Q: What does r2SCAN meta-GGA give for CuPd3As (P21/m)?
A: The average volume per atom is 15 Å3/atom.